Computed values

orthorhombic TiNbWRu intermetallic in Pmmm, neutral Ti antisite on the Nb site (Ti_Nb), 32-atom cell, from the pure elements / PET-OMAD-S (machine-learned potential) / formation energy: -0.25 eV
triclinic TlBi2Cl7 (thallium bismuth chloride) in P-1, neutral vacant Tl site (Va_Tl), 40-atom cell, from the pure elements / HSE06 (remark: doubtful: it includes the strain energy of another functional's geometry) / formation energy: 3.23 eV
hexagonal La6RhZn2 intermetallic in P-62m, neutral interstitial O atom (O_i), 27-atom cell, from the pure elements / vdW-DF2 (remark: doubtful: it includes the strain energy of another functional's geometry) / formation energy: -5.02 eV
triclinic Sr2Mg2Sb3 (strontium magnesium antimonide) in P-1, neutral vacant Mg site (Va_Mg) (site 2 of 2), 28-atom cell, from the pure elements / MS0 (remark: doubtful: it includes the strain energy of another functional's geometry) / formation energy: 2.41 eV